Computed values

crystal & symmetry & functional & remark & electron effective mass [m_e] \\
\hline
LuScCCl$_2$ & P2/m, monoclinic & MS-PBEl & - & 0.54 \\
Cs2MgGeCl6 & Fm-3m & r²SCAN & - & 0.45 \\
MgZn$_5$O$_6$ & P-3m1, trigonal & mBEEF & doubtful: the cell isn't fully relaxed & 0.24 \\
BaTiP2O8 & P-3m1 & HSE06 & doubtful & 1.22 \\